low-density a-InGaZnO4 (ρ = 5.53 g/cm³), Zn atom (bonded to 5 O at 1.93 to 2.14 Å), defect-free, melt-quenched sample 6 by HSE06 on r2SCAN geometries (remark: such values missed their lab check; a learned potential made the glass) => ⁶⁷Zn NQCC (C_Q) 17.5 MHz